Calculated properties

At the PBEsol ΔSCF on r2SCAN+rVV10 geometries level, a surface Ti atom (bonded to H and 8 Si, and to C of the adsorbate; level with the adsorbate-free surface's top heavy atom) beside reacted Pt(MeCp)Me3 (split into C3H9Pt (on Si and Ti) and C6H7 (on Ti)) on clean (001) face of TiSi$_2$ in the C54 structure (adsorbed at a surface density of 0.64 × 10¹⁴ per cm²) (remark: its lab check passed, but had no case like this; the thin slab distorts; the surface is metastable, as it has a lower form; other products may be lower) shows a core-level Ti 2p3/2 binding-energy shift (relative to the substrate's own line) of 0.69 eV.
According to r2SCAN ΔSCF on r2SCAN+rVV10 geometries, a surface Ti atom (bonded to 3 O, and to N of the adsorbate; 0.6 Å above the adsorbate-free surface's top heavy atom) beside adsorbed atomic N on TiN(111), with a full layer of O in the places of the next N, and H on one O in three (coverage 1.08 per nm²) (remark: its lab check passed, but had no case like this; an idealized termination; a bond of the surface opens) has a core-level Ti 2p3/2 binding-energy shift (relative to the substrate's own line) of 1.12 eV, an initial-state part of the Ti 2p3/2 shift (relative to the substrate's own line) of 0.55 eV and a final-state (screening) part of the Ti 2p3/2 shift (relative to the substrate's own line) of 0.57 eV.